Ti₂N₂Se (P3̄m1) | r2SCAN+rVV10 | density of states within about 0.2 eV of the Fermi level: 0.127 states/eV per atom
Co₂Fe₃ (C2/m), under biaxial strain of -1.2% in the (001) plane | optB88-vdW | density of states within about 0.2 eV of the Fermi level: 0.850 states/eV per atom | spin polarisation near the Fermi level: -58.92 % | largest spin moment on one atom: 2.531 μB
Ag₂CuSbTe₄ (I4̄2m), +2% strain along [100], no Poisson relaxation | PBEsol | density of states within about 0.2 eV of the Fermi level: 0.464 states/eV per atom | energy relative to the unstrained cell: 2.311 meV/atom | uniaxial stress, positive in tension: 1.191 GPa
WTaMoRu (P4mm) | TPSS | density of states within about 0.2 eV of the Fermi level: 0.667 states/eV per atom | mean Fermi velocity: 3.648 10⁵ m/s
AuCu₅ (P6̄2m) | r²SCAN | density of states within about 0.2 eV of the Fermi level: 0.311 states/eV per atom | Drude plasma energy (mean over directions): 8.113 eV | Drude plasma energy (in the basal plane): 8.138 eV | Drude plasma energy (along c): 8.062 eV | resistivity times mean free path, ρλ (mean over directions): 7.723 10⁻¹⁶ Ω m² | resistivity times mean free path, ρλ (in the basal plane): 7.497 10⁻¹⁶ Ω m²
tungsten hemiboride (W₂B) (I4/mcm) | AM05 | density of states within about 0.2 eV of the Fermi level: 0.577 states/eV per atom
C2SiGe3 (Imm2) | SOGGA11 | density of states within about 0.2 eV of the Fermi level: 0.172 states/eV per atom
Rh5Pb (R32) | PBEsol | density of states within about 0.2 eV of the Fermi level: 1.678 states/eV per atom | shear modulus (Hill average): 65.74 GPa | Young's modulus (Hill average): 180.4 GPa | elastic constant C11: 337.1 GPa | elastic constant C12: 183.9 GPa | elastic constant C13: 173.9 GPa